Computed values

r2SCAN with HSE06's shift predicts that a-Ge27Sb24Se49 (at.%) (remark: a learned potential made the glass) has a n(1550 nm) of 3.835. r2SCAN+rVV10 predicts that a-Sn15Sb20Se65 (at.%) (remark: a learned potential made the glass) has a ρ of 5.150 g cm⁻³, a tensile modulus of 20.7 GPa, a mean bond length of 2.640 Å and a formation energy per atom of -0.228 eV per atom. r2SCAN+rVV10 predicts that a-Si0.72Mg0.28O0.86N0.57 (remark: a learned potential made the glass) has a ρ of 2.823 g cm⁻³, a tensile modulus of 138 GPa, a mean cation coordination number of 4.18, a mean bond length of 1.808 Å and a formation energy per atom of -2.16 eV per atom. r2SCAN+rVV10 predicts that a-HfO2–Al2O3 (85.7 mol% HfO2, 14.3 mol% Al2O3) (remark: a learned potential made the glass) has a ρ of 8.169 g cm⁻³, a tensile modulus of 149 GPa, a mean cation coordination number of 5.93, a mean bond length of 2.050 Å and a formation energy per atom of -3.60 eV per atom. a learned potential predicts that a-Al2O3–SiO2 (49.3 mol% Al2O3, 50.7 mol% SiO2) has a ρ of 2.665 g cm⁻³, a total atomic number density of 79.24 atoms/nm³ and a mean cation coordination number of 4.26. r2SCAN+rVV10 predicts that a-Ag20Si22Te58 (at.%) (remark: a learned potential made the glass) has a ρ of 5.669 g cm⁻³, a tensile modulus of 31.4 GPa, a ⟨CN⟩ of 3.59, a mean bond length of 2.711 Å and a formation energy per atom of 0.0350 eV per atom. r2SCAN+rVV10 gives a-TiO2–PbO–TeO2 (44 mol% TiO2, 15 mol% PbO, 41 mol% TeO2) (remark: a learned potential made the glass) a ρ of 5.434 g cm⁻³, a tensile modulus of 63.4 GPa, a mean cation coordination number of 5.04, a mean bond length of 2.065 Å and a formation energy per atom of -2.15 eV per atom. r2SCAN+rVV10 gives a-Sb35Se33S32 (at.%) (remark: a learned potential made the glass) a ρ of 4.539 g cm⁻³, a tensile modulus of 18.8 GPa, a mean bond length of 2.547 Å and a formation energy per atom of -0.150 eV per atom.